First-principles data

SrAg5 (space group F-43m), constrained to the LaAg5 lattice / HISS+SOC / calculated band gap 0.0 eV
SrGe2Br6 (space group C2/m) / SOGGA / hole mass (harmonic mean over directions) 1.157 m_e